formula & symmetry & functional & volume [Å³ per atom] \\
\hline
V3AuC2 & P63/mmc & r2SCAN meta-GGA & 11.3 \\
CoMgSi & P4/nmm & r2SCAN meta-GGA & 14.4 \\